DFT results

InGaZnO₄ quenched into the amorphous state at 3 K ps⁻¹, Zn atom (neighbours O at 1.88, 1.89, 2.01 and 2.36 Å; nearest metal In at 3.13 Å), quenched sample no. 3, free of defects by HSE06 ΔSCF on r2SCAN geometries (remark: not checked against measurements; a learned potential made the glass) => Zn 2p core-level binding energy shift relative to the Zn average in the defect-free film 0.16 eV